DFT results

Ba$_{4}$Mn$_{3}$O$_{10}$ (Cmce), (010) facet, top layer BaO, then Mn; r²SCAN+U; outer atoms move out from slab middle (Ba) -0.10 Å; outer atoms move out from slab middle (O) -0.03 Å
ErCuSn (P63/mmc), (20-21) surface, ending in half a plane of Er over Sn; r²SCAN; outer atoms move out from slab middle (Er) -0.46 Å
Sr6YGa(BO3)6 (R-3), (11-20) surface, ending in SrO over Sr; r²SCAN; outer atoms move out from slab middle (Sr) -0.21 Å; outer atoms move out from slab middle (O) 0.00 Å
tetragonal CaCl$_{2}$, (101) facet, top layer Cl, then Ca; r²SCAN+rVV10; outer atoms move out from slab middle (Cl) -0.08 Å
NiCu$_{3}$ (R$\bar{3}$m), (10$\bar{1}$4) facet, top layer NiCu$_{3}$, then NiCu$_{3}$; r²SCAN; outer atoms move out from slab middle (Cu) 0.01 Å; outer atoms move out from slab middle (Ni) -0.11 Å
delafossite CuAlO2 (R-3m), (11-20) surface, ending in CuAlO2 over CuAlO2; r²SCAN; outer atoms move out from slab middle (Cu) -0.03 Å; outer atoms move out from slab middle (O) 0.04 Å; outer atoms move out from slab middle (Al) -0.22 Å
SrV$_{4}$O$_{9}$ (P4/n), (100) facet, top layer O, then VO; r²SCAN+U; outer atoms move out from slab middle (O) 0.47 Å
Tl$_{2}$Hg$_{3}$S$_{4}$ (C2/c), (001) facet, top layer Tl, then S; r²SCAN+rVV10; outer atoms move out from slab middle (Tl) -0.03 Å